AgHf$_{2}$N$_{3}$ (silver hafnium nitride) in P$\bar{3}$m1 | r2SCAN meta-GGA | volume per atom 12.7 Å3/atom